Simulation summary

formula & functional & interfacial separation [Å] \\
\hline
Ce(001) on LiYF4(101) (scheelite structure) & r2SCAN+rVV10 & 1.93 \\
Pd(111) on ZrO2(001) (baddeleyite structure) & r2SCAN+rVV10 & 1.65 \\
Ag (111) on top of calcite-type MgCO₃ (101̄4) & r2SCAN+rVV10 & 2.65 \\
Zr (0001) on top of Zr-terminated orthorhombic perovskite-type SrZrO₃ (010) & r2SCAN+rVV10 & 1.41 \\
Ni(001) on MgO(110) (rock salt structure) & r2SCAN+rVV10 & 2.08 \\
Cr (110) on top of zircon-type YVO₄ (100) & r2SCAN+rVV10 & 1.22 \\
Pt (001) on top of rock salt-type MgO (110) & r2SCAN+rVV10 & 2.16 \\
Cr (110) on top of orthorhombic perovskite-type NaTaO₃ (120) & r2SCAN+rVV10 & 1.22 \\
TiN(001) on Sr-ended SrZrO3(010) (orthorhombic perovskite structure) & r2SCAN+rVV10 & 2.31 \\
Fe (110) on top of wolframite-type InTaO₄ (010) & r2SCAN+rVV10 & 1.65 \\
Mo (110) on top of zircon-type YVO₄ (100) & r2SCAN+rVV10 & 1.30 \\
Cr (110) on top of fluorite-type ThO₂ (110) & r2SCAN+rVV10 & 1.91 \\
Ir (001) on top of bixbyite-type Sc₂O₃ (110) & r2SCAN+rVV10 & 1.61 \\
Ta(110) on MgF2(101) (rutile structure) & r2SCAN+rVV10 & 2.25 \\
Zr (0001) on top of Sr-terminated orthorhombic perovskite-type SrZrO₃ (010) & r2SCAN+rVV10 & 2.53 \\
Nb (110) on top of HfO₂ (100) (polar orthorhombic hafnia type) & r2SCAN+rVV10 & 1.43 \\